Calculations on the B-P pair (interstitial B and P on Cu's site) in Cu (Fm-3m) (108-site supercell, 4.03 Å apart, sharing 1 host neighbour, B beside 6 Cu) with r2SCAN meta-GGA yield a displacement of P off the lattice site of 0.08 Å. With r2SCAN meta-GGA, we obtain for the O_i–P_Al defect pair in Al (Fm$\bar{3}$m, #225) (supercell of 108 sites, d$_{pair}$ = 2.70 Å, no host neighbors in common, CN(O–Al) = 3) a displacement of P off the lattice site of 0.64 Å.